Q: What does r2SCAN meta-GGA give for ordered GdBr0.5Cl1.5 [P3m1, No. 156] (remark: the magnetic order is undecided)?
A: The total magnetic moment per atom is 2.67 Bohr magnetons per atom.